Calculated properties

GaPO4 (C2221), at 300 K by r2SCAN => lattice thermal conductivity within one 100 nm grain (a) 3.7 W/(m K), lattice thermal conductivity within one 100 nm grain (b) 3.3 W/(m K), lattice thermal conductivity within one 100 nm grain (c) 5.7 W/(m K)
C3H4LiN7O (P-1), at 300 K by r2SCAN+rVV10 => lattice thermal conductivity within one 100 nm grain (a) 3.5 W/(m K), lattice thermal conductivity within one 100 nm grain (c) 3.4 W/(m K)
Zr(SO4)2 (Pnma, #62), evaluated at temperature T = 300 K by r2SCAN => lattice thermal conductivity within one 100 nm grain (b) 1.7 W/(m K), lattice thermal conductivity within one 100 nm grain (c) 1.1 W/(m K)
RbZnBe3F9 (rubidium zinc beryllium fluoride) (P-6c2, #188), evaluated at temperature T = 300 K by r2SCAN => lattice thermal conductivity within one 100 nm grain (c) 1.7 W/(m K)